Calculated properties

With HSE06, we obtain for cadmium pyroborate (Pc, monoclinic) a calculated band gap of 4.0 eV.